{"formula": "MgI2O6", "sg": "P21", "case": "+6.75% shear strain between [010] and [001]", "xc": "LAK", "theoretical bandgap energy [eV]": 3.92}